DFT-PBEsol run on ZrRuCu2 [P4/mmm, #123] finished: volume = 14.1 Å³/atom
vdW-DF3-opt1 run on LaOsGe3 [I4mm] finished: volume = 19.9 Å³/atom
PET-OMAD-S (machine-learned potential) run on Zr8CuRuRh2 [I4/mmm, #139] finished: volume = 18.6 Å³/atom
r2SCAN+D3(BJ) run on diphosphorus triselenide (P2Se3) [P-3m1, #164] (remark: doubtful: the gap is so narrow that the bands may be inverted) finished: hole mass (harmonic mean over directions) = 0.327 m_e
DFT-PBEsol run on WZnAl2 [I-4m2], at 10 GPa finished: computed band gap = 0.00 eV
DFT (LDA) run on SrLa [P4/nmm, #129], lattice fixed to that of CaLa (remark: doubtful) finished: mean Fermi velocity = 2.296 10⁵ m/s
HSE06+D3(BJ) run on gold difluoride (AuF2) [Cmce, #64], +1% axial strain in the [001] direction finished: density of states within about 0.2 eV of the Fermi level = 0.273 states/eV per atom, energy relative to the unstrained cell = 0.087 meV/atom, uniaxial stress, positive in tension = 0.209 GPa
r2SCAN+D3(BJ) run on Sr2AuAs [R3m, #160] finished: energy relative to the Fm-3m structure = 111.4 meV/atom